HSE06@PBE gives GeSi2N4 [Pm] a calculated widest gap near the Fermi level of 5.207 eV and a calculated gap between filled and empty levels of 5.207 eV. r2SCAN predicts that AlScYN3 [P1] has a calculated widest gap near the Fermi level of 0.807 eV and a calculated gap between filled and empty levels of 0.807 eV. PBE+D3 gives Si5GeN8 [Pm] a calculated widest gap near the Fermi level of 3.946 eV and a calculated gap between filled and empty levels of 3.946 eV. HSE06@PBE gives a neutral Si vacancy in Ge2SiN4 [I-42d] (28-atom cell) a calculated widest gap near the Fermi level of 1.545 eV, a calculated gap between filled and empty levels of 1.331 eV, a net spin moment of the cell of 4 μB and a largest spin moment on one atom of 0.266 μB. WC predicts that scandium orthoaluminate (ScAlO3) [R32] has a calculated widest gap near the Fermi level of 4.272 eV and a calculated gap between filled and empty levels of 4.272 eV. PBE0@PBE gives a neutral O_i center in elemental selenium (Se) [P3121] (27-atom cell) a calculated widest gap near the Fermi level of 1.610 eV and a calculated gap between filled and empty levels of 1.610 eV. Measurements on undoped Se (P3121) find a band gap of 1.8 eV (298 K). PBE predicts that a neutral Cd_Lu center in CdLu2Se4 [Fd-3m] (28-atom cell) has a calculated widest gap near the Fermi level of 0.781 eV and a calculated gap between filled and empty levels of 0.000 eV. PBE gives TiSi3C4 [P3m1] a calculated widest gap near the Fermi level of 1.105 eV and a calculated gap between filled and empty levels of 1.105 eV.